With DFT-LDA, we obtain for Ta2MoSe4Te2 (P3m1) (+3% biaxial strain in the (0001) plane) an average DOS within approximately ±0.2 eV of the Fermi level of 0.666 states/eV per atom.

Calculations on Ag₃Ba₂Ga₄Pd (P4̄m2) with GGA-PBEsol yield an average DOS within approximately ±0.2 eV of the Fermi level of 0.569 states/eV per atom, a G_VRH of 17.38 GPa, a modulus of elasticity (Hill average) of 47.70 GPa, a C11 of 103.5 GPa, a C12 of 29.88 GPa and a C13 of 53.05 GPa.